Relaxed structures from a DFT study of interstitial H near the interface of HfO2 on In-terminated InP(001)

They can include metastable forms and reference structures, such as a clean host or a free molecule. Learned potentials proposed many of the starting structures, and made any amorphous part.

A periodic cell (H3Hf40In48O91P40, charge +1), relaxed in r2SCAN:
222
Lattice="11.8136 0 0 0 11.8136 0 -0.8021 0.7051 27.9106" pbc="T T T"
O 1.327 1.706 0.104
In 11.686 8.865 0.22
In 9.059 5.662 0.27
In 5.26 9.302 0.262
In 8.61 0.153 0.603
In 11.494 3.085 0.799
In 2.698 0.192 1.098
P 7.102 4.503 1.521
P 3.984 7.576 1.627
P 1.28 4.845 1.65
P 10.022 7.571 1.651
P 4.293 1.939 1.849
P 6.875 10.553 1.829
P 1.018 10.416 1.96
P 9.936 1.65 2.122
In 5.592 6.079 3.01
In 2.608 3.362 3.232
In 11.526 6.117 3.208
In 8.441 9.024 3.158
In 2.613 8.958 3.323
In 5.541 0.244 3.369
In 8.391 3.211 3.362
In 11.45 0.146 3.479
P 6.994 7.524 4.629
P 1.196 1.736 4.709
P 4.153 4.736 4.696
P 9.969 4.691 4.71
P 7.004 1.694 4.845
P 1.099 7.563 4.79
P 9.902 10.437 4.758
P 4.033 10.536 4.763
In 2.573 0.222 6.244
In 8.508 0.17 6.243
In 5.509 3.21 6.238
In 11.439 3.161 6.169
In 2.632 6.125 6.222
In 8.469 6.12 6.204
In 5.553 9.025 6.169
In 11.432 9.045 6.252
P 1.1 4.648 7.637
P 4.038 1.724 7.696
P 9.993 1.662 7.688
P 6.997 4.657 7.722
P 4.067 7.613 7.715
P 9.949 7.572 7.695
P 7.026 10.49 7.673
P 1.076 10.565 7.711
In 8.483 3.133 9.149
In 2.53 3.195 9.149
In 11.449 6.107 9.147
In 5.547 12.016 9.078
In 5.505 6.12 9.217
In 8.509 9.047 9.19
In 2.558 9.085 9.184
In 11.431 12.015 9.24
P 6.991 1.635 10.611
P 9.983 4.606 10.594
P 4.07 10.605 10.583
P 1.086 1.752 10.672
P 3.925 4.688 10.678
P 1.061 7.605 10.655
P 7.036 7.574 10.655
P 9.996 10.471 10.715
In 5.407 3.099 11.986
In 5.55 9.123 12.023
In 8.522 6.044 12.089
In 8.469 11.954 12.1
In 2.614 12.092 12.058
In -0.35 3.26 12.173
In 2.451 6.175 12.236
In 11.425 8.966 12.289
P 6.902 4.553 13.385
P 9.911 1.72 13.502
P 4.071 7.732 13.523
P 1.257 10.567 13.518
P 6.961 10.53 13.612
P 4.032 1.718 13.692
P 9.906 7.41 13.695
P 0.862 4.826 13.815
In 11.297 11.882 14.719
In 8.156 2.965 14.848
In 5.623 6.198 14.767
In 2.718 3.535 14.877
In 8.36 8.946 15.023
In 2.904 9.371 15.076
In 5.661 12.126 15.107
O 10.189 10.164 15.227
O 4.037 5.083 15.66
In 10.962 6.068 15.673
O 9.279 4.469 15.828
O 7.178 1.47 15.929
O 7.094 7.217 15.859
O 4.373 10.604 16.081
H 2.034 8.626 16.344
O -0.418 7.845 16.811
O -0.093 11.751 16.759
O 2.328 3.289 17.006
O 1.255 5.681 17.057
Hf 10.789 9.807 17.081
O 11.157 2.852 17.192
O 8.648 8.997 17.174
Hf 3.354 5.211 17.512
O 4.982 1.17 17.609
O 7.166 3.537 17.672
Hf 9.214 3.901 17.714
O 10.602 5.553 17.829
O 6.79 11.206 17.765
O 3.136 7.172 17.936
Hf 7.35 7.307 17.855
Hf 4.799 10.927 17.987
Hf 7.105 1.468 18.131
O 9.09 1.873 18.066
Hf 0.42 4.169 18.198
O 0.767 9.454 18.249
Hf 11.006 1.044 18.311
O 4.507 3.818 18.338
O 5.596 6.215 18.328
Hf 1.04 7.454 18.279
O 9.804 11.076 18.316
Hf 3.308 2.053 18.357
O 6.034 8.699 18.379
O 2.933 11.81 18.562
O 8.133 5.419 18.85
O 1.038 2.217 19.007
Hf 8.103 10.128 19.012
Hf 6.213 4.469 19.337
O 1.945 4.827 19.42
Hf 4.421 7.667 19.441
O 8.68 7.816 19.378
O 4.072 9.744 19.521
O 10.577 4.038 19.622
O 0.387 11.643 19.59
Hf 1.908 10.335 19.706
O 6.377 2.523 19.833
Hf 9.774 6.203 19.918
O 7.724 12.149 19.899
H 1.057 2.043 19.96
O -0.137 7.002 19.968
O 2.237 8.154 20.005
O 3.49 2.557 20.247
O 10.422 1.356 20.451
O 4.242 5.694 20.49
O 6.833 9.737 20.637
O 9.495 10.014 20.603
O 5.034 12.056 20.641
Hf 2.751 4.349 21.223
Hf 10.956 11.337 21.208
Hf 6.768 1.293 21.381
Hf 10.058 3.102 21.373
O 6.614 5.034 21.414
O 4.92 8.014 21.44
O 0.591 9.804 21.388
Hf 5.016 10.181 21.463
O 2.885 11.038 21.509
O 9.346 5.123 21.603
Hf 1.024 7.725 21.71
Hf 3.455 1.204 21.769
O 8.191 2.675 22.031
O 1.953 2.666 22.08
Hf 8.212 9.821 22.131
O 1.805 5.845 22.349
Hf 5.169 6.164 22.337
O 5.08 1.981 22.573
O 8.153 7.925 22.577
O 6.717 11.333 22.591
O 0.459 12.194 22.552
O -0.492 3.232 22.807
O 9.665 11.146 22.821
O 4.132 4.441 22.873
O -0.415 7.678 22.975
O 2.366 8.708 22.993
Hf 7.935 4.645 23.123
Hf 1.643 10.637 23.245
O 4.643 10.201 23.451
O 2.721 0.785 23.716
Hf 0.781 2.041 23.758
O 6.563 6.002 23.882
O 4.005 6.689 24.119
O 6.66 3.278 24.319
O 9.111 5.966 24.322
O 7.999 9.842 24.321
O -0.054 10.027 24.31
Hf 4.705 2.976 24.408
Hf 2.133 5.694 24.423
O 9.119 3.466 24.461
O 2.277 3.6 24.545
Hf 8.022 7.749 24.553
Hf 6.245 10.932 24.626
O 10.83 0.92 24.659
O 5.938 8.368 24.743
Hf 3.742 8.757 24.751
Hf 9.862 10.816 24.795
O 5.216 0.916 24.941
O 0.124 5.906 24.876
Hf -0.133 8.071 24.927
O 2.487 10.354 25.102
O 7.993 12.117 25.165
O 1.938 7.609 25.279
Hf 10.362 4.75 25.362
O 9.783 8.595 25.416
Hf 7.95 2.21 25.577
O -0.031 3.243 25.604
Hf 5.469 6.506 25.731
Hf 3.389 12.078 25.764
O 1.437 1.208 25.861
O 5.008 4.555 25.936
O 4.869 10.428 26.117
O 3.713 2.378 26.367
O 7.321 6.857 26.42
Hf -0.591 1.241 26.539
Hf 1.855 3.263 26.545
O 2.217 5.222 26.625
O 4.142 7.722 26.638
O 10.645 11.135 26.743
O 9.521 2.224 26.899
O 0.204 8.224 27.079
O 6.773 2.279 27.233
O 9.741 5.112 27.24
In 1.997 7.166 27.508
O 3.117 11.614 27.73
In 5.128 3.446 27.805
H 8.54 11.283 27.778

A periodic cell (H3Hf40In48O91P40, net moment 1 μB), relaxed in r2SCAN:
222
Lattice="11.8136 0 0 0 11.8136 0 -0.8021 0.7051 27.9106" pbc="T T T"
O 1.315 1.662 0.177
In 9.121 5.611 0.218
In 11.679 8.832 0.223
In 5.263 9.294 0.264
In 8.656 0.147 0.596
In 11.516 3.119 0.793
In 2.708 0.155 1.135
P 7.132 4.506 1.491
P 10.02 7.538 1.633
P 3.985 7.57 1.622
P 1.306 4.856 1.653
P 4.287 1.941 1.828
P 6.889 10.554 1.805
P 1.017 10.382 1.965
P 9.968 1.659 2.112
In 5.609 6.068 2.991
In 8.45 9.017 3.134
In 2.626 3.356 3.232
In 11.528 6.111 3.2
In 5.553 0.238 3.343
In 8.405 3.207 3.341
In 2.621 8.938 3.331
In 11.465 0.14 3.472
P 7.013 7.512 4.609
P 1.221 1.722 4.696
P 4.178 4.724 4.689
P 9.991 4.672 4.696
P 9.918 10.422 4.741
P 4.056 10.525 4.744
P 7.024 1.679 4.822
P 1.111 7.537 4.791
In 2.602 0.208 6.229
In 11.468 3.147 6.157
In 5.538 3.196 6.224
In 2.655 6.103 6.219
In 8.494 6.109 6.181
In 5.577 9.01 6.151
In 11.447 9.032 6.241
In 8.529 11.969 6.228
P 1.133 4.622 7.638
P 10.029 1.64 7.663
P 4.075 1.702 7.681
P 7.037 4.637 7.7
P 9.973 7.55 7.685
P 4.1 7.591 7.696
P 1.111 10.54 7.688
P 7.057 10.465 7.659
In 8.531 3.115 9.119
In 2.583 3.176 9.146
In 11.48 6.089 9.138
In 5.582 11.993 9.064
In 5.545 6.097 9.194
In 8.531 9.017 9.184
In 2.585 9.051 9.161
In 11.467 11.988 9.213
P 7.054 1.605 10.575
P 1.133 1.718 10.648
P 10.014 4.589 10.585
P 1.104 7.571 10.648
P 4.106 10.563 10.557
P 3.993 4.666 10.671
P 7.06 7.544 10.661
P 10.054 10.423 10.688
In 5.498 3.079 11.956
In 5.561 9.089 12.026
In 8.52 11.902 12.046
In 2.664 12.053 12.027
In -0.28 3.254 12.135
In 8.554 6.016 12.098
In 2.491 6.13 12.226
In 11.452 8.908 12.287
P 9.986 1.669 13.426
P 6.97 4.507 13.426
P 1.307 10.522 13.5
P 4.135 1.657 13.615
P 4.082 7.71 13.554
P 7.029 10.483 13.575
P 9.971 7.328 13.727
P 0.926 4.777 13.806
In 11.356 11.848 14.678
In 8.295 2.889 14.826
In 2.811 3.449 14.774
In 5.618 6.133 14.773
In 8.395 8.873 14.98
In 2.957 9.39 15.095
In 5.771 12.111 15.051
O 10.177 10.174 15.18
O 4.011 5.066 15.635
In 11.043 5.985 15.729
O 7.24 1.472 15.944
O 9.478 4.285 15.877
O 7.095 7.155 15.883
O 4.49 10.61 16.026
H 2.139 8.971 16.555
O -0.348 7.911 16.73
O -0.169 11.784 16.749
O 2.528 3.099 16.855
Hf 10.723 9.817 17.042
O 1.03 5.62 17.132
O 8.64 9.015 17.159
Hf 3.188 5.119 17.465
O 5.096 1.142 17.603
O 7.04 3.603 17.709
Hf 8.983 4.052 17.776
O 3.05 7.137 17.832
O 6.85 11.214 17.783
O 9.137 2.014 17.928
O -0.055 2.81 17.894
O 10.325 5.719 17.884
Hf 7.226 7.375 17.857
Hf 4.867 10.847 17.944
Hf 7.133 1.495 18.139
Hf 3.432 1.998 18.241
Hf 1.028 7.533 18.224
Hf 10.951 1.036 18.346
O 5.858 8.783 18.271
O 9.787 11.095 18.338
O 4.422 3.847 18.403
O 5.501 6.287 18.369
O 0.587 9.521 18.372
O 2.951 11.774 18.407
Hf 0.134 4.532 18.717
O 7.907 5.575 18.917
Hf 8.126 10.147 19.028
O 2.053 4.972 19.294
Hf 6.056 4.545 19.44
Hf 4.289 7.675 19.403
O 8.539 7.949 19.4
O 4.009 9.769 19.52
O 10.031 4.164 19.618
O 0.492 11.922 19.618
Hf 1.893 10.432 19.66
O 6.319 2.567 19.843
O -0.173 6.787 19.89
O 2.174 8.172 19.947
O 7.737 12.24 19.9
Hf 9.566 6.305 20.004
O 3.079 2.451 20.149
O 10.383 1.452 20.484
O 4.213 5.615 20.526
O 6.81 9.792 20.622
O 9.506 10.083 20.62
H 0.739 2.738 20.718
O 0.451 3.663 20.668
O 5.007 12.098 20.652
Hf 2.557 4.352 21.203
Hf 10.957 11.437 21.235
O 0.554 9.876 21.325
Hf 6.751 1.361 21.393
O 4.868 8.005 21.379
Hf 4.986 10.206 21.436
Hf 10.113 3.209 21.469
O 6.554 5.022 21.478
O 2.85 11.059 21.485
O 9.324 5.201 21.727
Hf 0.997 7.777 21.7
Hf 3.399 1.231 21.767
O 8.213 2.713 22.049
Hf 8.207 9.879 22.129
O 2.064 2.702 22.326
O 1.781 5.915 22.329
Hf 5.088 6.174 22.347
O 5.022 2.084 22.522
O 8.176 7.966 22.534
O 6.701 11.378 22.59
O 0.455 12.26 22.572
O 9.672 11.213 22.823
O -0.468 7.715 22.918
O 3.976 4.529 22.974
O 2.301 8.729 22.971
O -0.579 3.293 23.095
Hf 7.882 4.65 23.179
Hf 1.631 10.669 23.249
O 4.623 10.179 23.421
O 2.724 0.722 23.736
Hf 0.778 2.064 23.879
O 6.535 6.059 23.879
O 4.021 6.776 24.119
O 6.59 3.29 24.328
O 9.096 5.974 24.333
O 8.024 9.861 24.281
O -0.062 10.027 24.282
Hf 4.634 3.002 24.406
Hf 2.196 5.677 24.417
O 9.027 3.467 24.53
Hf 8.036 7.766 24.525
Hf 6.238 10.913 24.613
O 10.856 0.906 24.717
O 2.242 3.6 24.658
O 0.163 5.902 24.795
O 5.977 8.444 24.77
Hf 3.731 8.793 24.787
Hf 9.877 10.821 24.803
O 5.205 0.914 24.907
Hf -0.122 8.054 24.894
O 2.454 10.355 25.114
O 7.964 12.088 25.187
Hf 10.409 4.712 25.264
O 1.95 7.604 25.272
O 9.796 8.597 25.385
Hf 7.875 2.183 25.593
Hf 5.486 6.547 25.735
O -0.04 3.235 25.751
Hf 3.39 12.084 25.772
O 1.441 1.223 25.901
O 4.96 4.608 25.919
O 4.839 10.44 26.1
O 3.724 2.379 26.374
O 7.341 6.873 26.404
Hf -0.61 1.221 26.614
Hf 1.862 3.27 26.65
O 2.212 5.239 26.646
O 4.16 7.765 26.642
O 10.65 11.101 26.75
O 9.451 2.106 26.915
O 0.188 8.209 27.041
O 9.807 5.075 27.161
O 6.739 2.262 27.255
In 1.974 7.167 27.52
O 3.117 11.602 27.736
In 5.127 3.476 27.802
H 8.563 11.226 27.835

A periodic cell (H3Hf40In48O91P40, net moment 1 μB), relaxed in r2SCAN:
222
Lattice="11.8136 0 0 0 11.8136 0 -0.8021 0.7051 27.9106" pbc="T T T"
O 1.323 1.708 0.104
In 11.692 8.865 0.22
In 9.073 5.653 0.267
In 5.262 9.315 0.276
In 8.613 0.162 0.601
In 11.507 3.1 0.802
In 2.699 0.197 1.107
P 7.106 4.51 1.511
P 1.29 4.861 1.642
P 3.984 7.585 1.624
P 10.019 7.58 1.637
P 4.291 1.954 1.834
P 6.878 10.57 1.829
P 1.016 10.422 1.958
P 9.943 1.662 2.114
In 5.598 6.088 3.007
In 2.616 3.375 3.228
In 11.525 6.132 3.195
In 8.445 9.035 3.155
In 2.614 8.967 3.324
In 5.537 0.261 3.363
In 8.394 3.222 3.356
In 11.452 0.158 3.479
P 6.998 7.535 4.621
P 1.201 1.749 4.697
P 4.157 4.748 4.694
P 9.975 4.703 4.694
P 7.006 1.704 4.836
P 1.098 7.57 4.784
P 9.904 10.448 4.755
P 4.034 10.549 4.753
In 2.575 0.233 6.237
In 8.509 0.182 6.242
In 5.513 3.22 6.237
In 11.441 3.174 6.159
In 2.632 6.134 6.222
In 8.476 6.13 6.194
In 5.553 9.035 6.161
In 11.435 9.055 6.251
P 1.1 4.655 7.634
P 4.041 1.731 7.69
P 9.996 1.679 7.674
P 7.008 4.665 7.709
P 4.068 7.625 7.703
P 9.952 7.579 7.691
P 7.026 10.499 7.665
P 1.08 10.577 7.702
In 8.487 3.142 9.143
In 2.532 3.201 9.149
In 11.452 6.115 9.15
In 5.549 12.023 9.077
In 5.504 6.122 9.2
In 2.558 9.091 9.177
In 8.509 9.056 9.185
In 11.43 12.028 9.229
P 6.997 1.642 10.603
P 9.985 4.613 10.596
P 7.032 7.577 10.64
P 4.07 10.611 10.579
P 1.086 1.759 10.672
P 3.932 4.694 10.666
P 1.067 7.612 10.654
P 9.998 10.484 10.701
In 5.398 3.095 11.974
In 5.553 9.127 12.015
In 8.518 6.054 12.085
In 8.469 11.956 12.089
In 2.62 12.102 12.058
In -0.343 3.273 12.181
In 2.446 6.163 12.233
In 11.417 8.971 12.276
P 6.9 4.548 13.375
P 9.911 1.72 13.5
P 4.075 7.732 13.513
P 1.259 10.57 13.514
P 6.968 10.528 13.608
P 4.035 1.721 13.697
P 9.9 7.421 13.69
P 0.848 4.843 13.836
In 11.3 11.882 14.716
In 8.141 2.95 14.844
In 5.625 6.196 14.756
In 2.709 3.541 14.871
In 8.357 8.942 15.022
In 2.897 9.358 15.069
In 5.657 12.114 15.096
O 10.19 10.166 15.237
O 4.04 5.089 15.667
In 10.943 6.067 15.673
O 9.241 4.451 15.84
O 7.172 1.459 15.942
O 7.091 7.205 15.866
O 4.356 10.587 16.097
H 2.002 8.556 16.291
O -0.444 7.842 16.849
O -0.097 11.759 16.763
O 2.32 3.299 17.015
O 1.261 5.689 17.083
Hf 10.789 9.808 17.085
O 11.148 2.851 17.202
O 8.639 8.996 17.178
Hf 3.354 5.216 17.51
O 4.974 1.171 17.623
O 7.154 3.526 17.688
Hf 9.206 3.891 17.717
O 10.589 5.542 17.848
O 6.781 11.198 17.778
O 3.144 7.179 17.941
Hf 7.354 7.295 17.856
Hf 4.789 10.932 17.991
Hf 7.098 1.46 18.136
O 9.084 1.865 18.078
Hf 0.418 4.169 18.203
O 0.795 9.467 18.228
Hf 11.001 1.043 18.315
O 4.499 3.818 18.345
O 5.596 6.208 18.337
Hf 1.044 7.463 18.277
O 9.8 11.071 18.321
Hf 3.301 2.059 18.361
O 6.043 8.686 18.393
O 2.928 11.815 18.577
O 8.127 5.409 18.859
O 1.035 2.212 19.009
Hf 8.1 10.116 19.012
Hf 6.21 4.46 19.342
O 1.934 4.818 19.441
Hf 4.428 7.664 19.443
O 8.687 7.807 19.378
O 4.075 9.742 19.525
O 10.592 4.029 19.64
O 0.381 11.637 19.593
Hf 1.908 10.334 19.709
O 6.367 2.514 19.844
Hf 9.781 6.194 19.911
O 7.723 12.141 19.908
H 1.053 2.039 19.961
O -0.135 7.005 19.968
O 2.236 8.157 20.011
O 3.489 2.555 20.253
O 10.422 1.352 20.461
O 4.238 5.691 20.498
O 6.833 9.73 20.643
O 9.496 10.005 20.606
O 5.034 12.05 20.65
Hf 2.747 4.345 21.228
Hf 10.955 11.332 21.211
Hf 6.769 1.286 21.386
Hf 10.063 3.099 21.382
O 6.61 5.027 21.42
O 4.92 8.01 21.446
O 0.591 9.8 21.391
Hf 5.016 10.176 21.469
O 2.886 11.033 21.514
O 9.344 5.117 21.604
Hf 1.024 7.72 21.71
Hf 3.455 1.199 21.771
O 8.191 2.671 22.032
O 1.952 2.659 22.084
Hf 8.212 9.815 22.133
Hf 5.167 6.161 22.341
O 1.805 5.843 22.356
O 5.078 1.978 22.577
O 8.153 7.92 22.577
O 6.714 11.322 22.597
O 0.46 12.189 22.553
O -0.488 3.234 22.818
O 9.662 11.146 22.823
O 4.128 4.441 22.886
O -0.418 7.675 22.973
O 2.361 8.703 22.999
Hf 7.934 4.642 23.12
Hf 1.645 10.632 23.247
O 4.639 10.194 23.457
O 2.723 0.78 23.719
Hf 0.783 2.035 23.764
O 6.566 6.004 23.882
O 4.011 6.694 24.119
O 6.659 3.276 24.316
O 9.115 5.961 24.317
O 8.006 9.835 24.322
O -0.054 10.023 24.309
Hf 4.705 2.972 24.41
Hf 2.145 5.687 24.428
O 9.119 3.46 24.454
O 2.276 3.592 24.547
Hf 8.029 7.743 24.554
Hf 6.245 10.917 24.63
O 10.834 0.915 24.66
O 5.946 8.374 24.752
Hf 3.74 8.754 24.764
Hf 9.864 10.811 24.796
O 5.221 0.904 24.942
O 0.132 5.901 24.869
Hf -0.127 8.065 24.925
O 2.483 10.35 25.107
O 7.994 12.108 25.162
Hf 10.37 4.741 25.349
O 1.943 7.601 25.284
O 9.788 8.587 25.414
Hf 7.949 2.203 25.569
O -0.027 3.235 25.604
Hf 5.475 6.504 25.733
Hf 3.393 12.073 25.766
O 1.438 1.203 25.865
O 5.004 4.556 25.926
O 4.863 10.421 26.122
O 3.717 2.372 26.356
O 7.33 6.849 26.416
Hf -0.592 1.239 26.543
Hf 1.86 3.255 26.549
O 2.219 5.214 26.622
O 4.145 7.71 26.638
O 10.644 11.133 26.741
O 9.518 2.215 26.889
O 0.207 8.225 27.074
O 6.774 2.28 27.221
O 9.758 5.107 27.225
In 1.992 7.157 27.519
O 3.118 11.622 27.732
In 5.135 3.452 27.802
H 8.536 11.292 27.77

A periodic cell (H3Hf40In48O91P40, net moment 1 μB), relaxed in r2SCAN:
222
Lattice="11.8136 0 0 0 11.8136 0 -0.8021 0.7051 27.9106" pbc="T T T"
O 1.309 1.671 0.201
In 9.232 5.451 0.187
In 11.652 8.79 0.254
In 5.295 9.308 0.304
In 8.648 0.168 0.604
In 11.474 3.222 0.752
In 2.701 0.152 1.154
P 7.052 4.565 1.491
P 9.948 7.543 1.629
P 3.973 7.595 1.629
P 1.32 4.881 1.682
P 4.265 1.934 1.862
P 6.889 10.585 1.852
P 0.996 10.39 1.969
P 9.982 1.687 2.098
In 5.547 6.058 3.005
In 8.465 9.04 3.147
In 2.613 3.365 3.25
In 11.485 6.142 3.173
In 8.376 3.238 3.278
In 2.602 8.954 3.336
In 5.541 0.255 3.38
In 11.444 0.154 3.469
P 6.992 7.523 4.604
P 1.201 1.73 4.713
P 4.143 4.733 4.737
P 9.966 4.678 4.687
P 7.029 1.713 4.826
P 1.088 7.548 4.795
P 4.038 10.531 4.771
P 9.911 10.45 4.776
In 2.586 0.223 6.243
In 8.516 0.184 6.237
In 5.534 3.211 6.233
In 11.443 3.164 6.152
In 2.62 6.12 6.234
In 8.477 6.122 6.168
In 5.573 9.013 6.155
In 11.44 9.047 6.247
P 4.07 1.716 7.694
P 10.02 1.656 7.687
P 1.105 4.633 7.654
P 7.029 4.655 7.717
P 4.087 7.601 7.712
P 9.959 7.559 7.686
P 7.048 10.479 7.667
P 1.102 10.551 7.71
In 8.524 3.135 9.131
In 2.572 3.192 9.144
In 11.46 6.105 9.144
In 5.574 12.004 9.069
In 5.541 6.116 9.205
In 8.525 9.029 9.182
In 2.581 9.066 9.173
In 11.459 11.999 9.227
P 7.051 1.615 10.585
P 10.006 4.605 10.601
P 4.104 10.575 10.568
P 1.13 1.73 10.653
P 3.986 4.678 10.681
P 1.094 7.584 10.658
P 7.062 7.559 10.676
P 10.046 10.428 10.705
In 5.504 3.097 11.964
In 5.562 9.106 12.035
In 2.656 12.06 12.028
In -0.283 3.267 12.135
In 8.557 6.032 12.113
In 8.515 11.914 12.062
In 2.491 6.15 12.23
In 11.457 8.925 12.306
P 9.99 1.682 13.429
P 6.976 4.521 13.437
P 1.304 10.543 13.514
P 4.14 1.658 13.607
P 4.08 7.729 13.558
P 7.022 10.499 13.593
P 9.978 7.34 13.746
P 0.939 4.779 13.796
In 11.357 11.874 14.7
In 8.308 2.903 14.832
In 2.817 3.443 14.767
In 5.623 6.155 14.77
In 8.405 8.899 14.998
In 2.959 9.408 15.106
In 5.762 12.128 15.078
O 10.182 10.197 15.188
O 4.011 5.075 15.6
In 11.056 6.002 15.759
O 7.24 1.49 15.941
O 9.506 4.309 15.866
O 7.092 7.183 15.88
O 4.48 10.638 16.044
H 2.133 8.996 16.555
O -0.355 7.936 16.729
O 2.545 3.1 16.839
O -0.166 11.811 16.766
O 1.013 5.643 17.122
Hf 10.733 9.848 17.056
O 8.637 9.04 17.164
Hf 3.185 5.145 17.43
O 5.088 1.168 17.61
O 7.031 3.615 17.703
Hf 8.972 4.079 17.765
O 3.046 7.157 17.82
O 6.843 11.236 17.799
O 9.145 2.037 17.914
O -0.001 2.808 17.945
O 10.317 5.741 17.891
Hf 7.212 7.403 17.861
Hf 4.861 10.868 17.971
Hf 7.139 1.51 18.148
Hf 1.019 7.544 18.226
Hf 3.431 2.031 18.264
O 5.844 8.806 18.274
O 9.791 11.114 18.348
Hf 10.962 1.066 18.381
O 4.415 3.876 18.388
O 5.491 6.304 18.365
O 0.606 9.54 18.363
O 2.957 11.806 18.452
Hf 0.122 4.538 18.781
O 7.891 5.601 18.901
Hf 8.133 10.168 19.042
O 2.074 4.996 19.235
Hf 6.05 4.554 19.427
Hf 4.274 7.681 19.415
O 8.526 7.972 19.401
O 4.007 9.782 19.543
O 9.981 4.155 19.585
O 0.488 11.913 19.637
Hf 1.891 10.437 19.681
O 6.313 2.57 19.841
O -0.189 6.847 19.879
O 7.756 12.261 19.905
Hf 9.558 6.326 19.992
O 2.172 8.178 19.95
O 3.112 2.5 20.197
O 10.417 1.48 20.515
O 4.163 5.658 20.516
O 6.822 9.806 20.633
O 9.511 10.104 20.632
O 0.403 3.951 20.738
O 5.021 12.098 20.665
Hf 2.46 4.436 21.136
O 0.566 9.896 21.339
Hf 10.958 11.453 21.26
Hf 6.801 1.391 21.406
O 4.881 8.005 21.388
H 1.148 2.58 21.543
Hf 10.235 3.281 21.451
O 6.518 5.008 21.456
Hf 5.006 10.193 21.455
O 2.867 11.071 21.515
Hf 3.461 1.218 21.749
O 9.332 5.219 21.702
Hf 0.985 7.8 21.713
O 8.259 2.739 22.006
O 1.845 2.632 22.234
Hf 8.219 9.881 22.152
O 1.825 5.984 22.337
Hf 5.054 6.151 22.348
O 5.039 2.082 22.531
O 8.183 7.968 22.532
O 6.722 11.394 22.604
O 0.436 12.244 22.628
O -0.478 7.74 22.925
O 9.692 11.19 22.858
O 3.905 4.494 22.962
O 2.297 8.742 22.989
O -0.579 3.332 23.199
Hf 7.873 4.618 23.151
Hf 1.645 10.671 23.272
O 4.659 10.159 23.437
O 2.74 0.815 23.741
O 6.53 6.036 23.857
Hf 0.726 1.989 24.004
O 4.04 6.771 24.119
O 6.568 3.282 24.313
O 9.112 5.939 24.268
O 8.03 9.838 24.303
O -0.033 10.015 24.325
Hf 4.621 2.982 24.435
Hf 2.247 5.649 24.422
O 8.985 3.425 24.51
Hf 8.064 7.725 24.524
O 2.233 3.543 24.64
Hf 6.26 10.909 24.634
O 0.231 5.897 24.717
O 10.87 0.875 24.78
O 5.997 8.412 24.799
Hf 3.759 8.775 24.818
Hf 9.886 10.783 24.839
O 5.219 0.913 24.936
Hf -0.091 8.032 24.909
Hf 10.492 4.638 25.062
O 2.497 10.374 25.108
O 7.968 12.082 25.186
O 1.982 7.597 25.297
O 9.815 8.571 25.381
Hf 7.847 2.178 25.598
Hf 5.527 6.529 25.75
O -0.028 3.159 25.763
Hf 3.411 12.081 25.811
O 4.929 4.596 25.9
O 1.444 1.17 25.95
O 4.862 10.431 26.127
O 3.718 2.374 26.407
O 7.392 6.799 26.393
O 2.202 5.213 26.644
Hf -0.637 1.2 26.7
Hf 1.851 3.25 26.667
O 4.188 7.735 26.657
O 10.62 11.074 26.794
O 9.416 2.056 26.924
O 9.995 5.027 26.957
O 0.196 8.203 27.055
O 6.715 2.287 27.27
In 1.978 7.148 27.537
In 5.109 3.502 27.833
H 8.471 11.222 27.81
O 3.143 11.609 27.767
